Simulation summary

When SnSrBa$_{2}$Te$_{4}$ (space group Amm2) is calculated with DFT-HSE06, the ΔE$_{f}$ is -1.5 eV/atom.

When a Cd$_{\mathrm{Ag}}$ center (13-fold site) in Cu$_{3}$Ag$_{2}$ (space group P4/nmm) (substituted fraction x = 1/16) is calculated with BEEF-vdW, the density of states within about 0.4 eV of the Fermi energy is 0.301 states/eV per atom.